Computed values

With r²SCAN+rVV10, we obtain for a (110) slab of Ga2Te5 (space group Pnnm, #58) a specific surface energy of 0.38 J/m2.

With a learned potential, on a structure that the potential relaxed and DFT didn't, we obtain for Na3C4S (space group R-3m, #166) a mean atomic volume of the structure optimised with a machine-learned potential and not with DFT of 18.91 Å3/atom, a MLIP formation energy (MLIP-relaxed structure, no DFT relaxation) of -0.419 eV atom⁻¹ and an energy relative to competing phases from a machine-learning potential, on a geometry optimized with the potential but not with DFT of 61 meV/atom.

Calculations on Sc2Si4O11 (space group C2221, #20) with r²SCAN yield an ion-clamped dielectric constant of 3.09, a wavenumber of the lowest optical phonon at the Γ point of 57 cm-1 and a max. Gamma-point phonon frequency (incl. LO/TO splitting) of 1200 cm-1.

Calculations on AgAsTeO6 (space group P-31c) with r²SCAN yield a LTC in the direction of easiest heat flow at 300 K from the phonon Boltzmann equation at the r2SCAN level of 5.81 W/(m K).

Calculations on ZnAl2SnAs4 (space group I-4, #82) (carriers: electrons) with full matrix elements in PBEsol, on HSE06's bands yield a μe from full e–ph matrix elements of 1700 cm² V⁻¹ s⁻¹.

With r²SCAN, we obtain for the (010) surface of ZnGeAsP (space group Cc) a specific surface energy of 0.78 J/m2.

With HSE06, we obtain for K2FeAlO4 (space group I-4, #82) a highest Γ-point phonon frequency without LO–TO splitting (HSE06) of 819 cm-1, an IR intensity of the strongest mode (HSE06) of 1982 km/mol per formula unit, a total IR intensity per unit volume (HSE06) of 39.02 km/mol per Å³, a fraction of the total IR intensity in the strongest line (HSE06) of 42 % and a ν (strongest IR line, HSE06) of 743 cm-1.

With GGA-PBEsol, we obtain for AgBiTeSe (space group R3m, #160) a modulus of rigidity of 22 GPa and a Young's modulus (Y) of 59 GPa.

Calculations on SnS (space group R3m, #160) with r²SCAN+rVV10 yield a compression modulus of 39 GPa. Experiment gives SnS (gamma) a bulk modulus of 86 GPa.

With r²SCAN, we obtain for LiNb3 (space group Pm-3n, #223) an average volume per atom of 17.1 Å3/atom.

With r²SCAN, we obtain for WMoTe4 (space group Pmma, #51) an average volume per atom of 27.0 Å3/atom.

With r²SCAN, we obtain for a (0001) slab of Al6WO12 (space group R-3, #148) an ionization potential (IP) of 5.25 eV.

Calculations on GdBiCr2O6 (space group Pmn21, #31) with r²SCAN (remark: the magnetic order is undecided) yield a max. atomic moment of 6.86 μB, a magnetic polarization J of 0.00 T and an energy advantage of parallel spin alignment over the best alternative arrangement of -31 meV per magnetic atom.

With OFR2, we obtain for inverse Heusler Fe2CoGa a max. atomic moment of 2.57 μB, a magnetic polarization J of 1.38 T, a magnitude of the spin polarization at the Fermi level of 40 % and an energy advantage of parallel spin alignment over the best alternative arrangement of 76 meV per magnetic atom. In the lab, Fe2CoGa (L2_1, Fm-3m) shows a saturation moment per atom of 1.27 μB.

Calculations on Mg2Zr6CN7 (space group Fm-3m, #225) with r²SCAN yield a modulus of rigidity of 178 GPa and a Young's modulus (Y) of 428 GPa.

With r²SCAN+U, we obtain for MnGe2O6 (space group P42/mnm, #136) a max. atomic moment of 2.60 μB, a magnetic polarization J of 0.42 T and an energy advantage of parallel spin alignment over the best alternative arrangement of 1 meV per magnetic atom.